Simulation summary

## Cs4YI7 (C2/m, No. 12)
r2SCAN+rVV10 results
electric field gradient (EFG) Vzz at yttrium nuclei: 7.91 ×10²¹ V/m²
quadrupole asymmetry parameter for yttrium: 0.47

## CsAgCu2Cl4 (I222)
r2SCAN+rVV10 results
electric field gradient (EFG) Vzz at cesium nuclei: 5.27 ×10²¹ V/m²
quadrupole asymmetry parameter for cesium: 0.06
absolute value of eQV_zz/h at the cesium nucleus: 0.437 MHz
highest nuclear quadrupole resonance frequency of cesium: 0.094 MHz
electric field gradient (EFG) Vzz at silver nuclei: -1.87 ×10²¹ V/m²
quadrupole asymmetry parameter for silver: 0.98

## Ca5Bi2As (Pnma, No. 62)
r2SCAN+rVV10 results
electric field gradient (EFG) Vzz at bismuth nuclei: 8.46 ×10²¹ V/m²
quadrupole asymmetry parameter for bismuth: 0.88
absolute value of eQV_zz/h at the bismuth nucleus: 86.3 MHz
highest nuclear quadrupole resonance frequency of bismuth: 13.4 MHz
electric field gradient (EFG) Vzz at arsenic nuclei: 5.34 ×10²¹ V/m²
quadrupole asymmetry parameter for arsenic: 0.13

## La2CuAs3O (Pnma, No. 62)
r2SCAN meta-GGA results
electric field gradient (EFG) Vzz at copper nuclei: 0.68 ×10²¹ V/m²
quadrupole asymmetry parameter for copper: 0.42
absolute value of eQV_zz/h at the copper nucleus: 3.61 MHz
highest nuclear quadrupole resonance frequency of copper: 1.86 MHz
electric field gradient (EFG) Vzz at oxygen nuclei: 0.78 ×10²¹ V/m²
quadrupole asymmetry parameter for oxygen: 0.08

## AgAu2Al2 (P4/mbm, No. 127)
r2SCAN meta-GGA results
electric field gradient (EFG) Vzz at silver nuclei: 9.53 ×10²¹ V/m²
quadrupole asymmetry parameter for silver: 0.00
electric field gradient (EFG) Vzz at aluminum nuclei: 1.97 ×10²¹ V/m²
quadrupole asymmetry parameter for aluminum: 0.63
absolute value of eQV_zz/h at the aluminum nucleus: 6.98 MHz
highest nuclear quadrupole resonance frequency of aluminum: 1.96 MHz

## Y2NICl2 (C2/m, No. 12)
r2SCAN+rVV10 results
electric field gradient (EFG) Vzz at nitrogen nuclei: 1.90 ×10²¹ V/m²
quadrupole asymmetry parameter for nitrogen: 0.49
absolute value of eQV_zz/h at the nitrogen nucleus: 0.940 MHz
highest nuclear quadrupole resonance frequency of nitrogen: 0.821 MHz
electric field gradient (EFG) Vzz at iodine nuclei: 18.0 ×10²¹ V/m²
quadrupole asymmetry parameter for iodine: 0.33

## RhTeCl (C2/m)
r2SCAN+rVV10 results
electric field gradient (EFG) Vzz at rhodium nuclei: -1.82 ×10²¹ V/m²
quadrupole asymmetry parameter for rhodium: 0.15
electric field gradient (EFG) Vzz at tellurium nuclei: -16.8 ×10²¹ V/m²
quadrupole asymmetry parameter for tellurium: 0.65
electric field gradient (EFG) Vzz at chlorine nuclei: 4.11 ×10²¹ V/m²
quadrupole asymmetry parameter for chlorine: 0.61

## YScAl2 (P4/mmm)
r2SCAN meta-GGA results
electric field gradient (EFG) Vzz at yttrium nuclei: -1.69 ×10²¹ V/m²
quadrupole asymmetry parameter for yttrium: 0.00
electric field gradient (EFG) Vzz at scandium nuclei: 0.52 ×10²¹ V/m²
quadrupole asymmetry parameter for scandium: 0.00
absolute value of eQV_zz/h at the scandium nucleus: 2.75 MHz
highest nuclear quadrupole resonance frequency of scandium: 0.589 MHz